gas-phase dissociation CoCl2(py)⁺ → CoCl(py) + Cl⁺, py: pyridine; ωB97M-V//ωB97X-D3(BJ) (remark: not checked against measurements); 0 K dissociation energy: 7.85 eV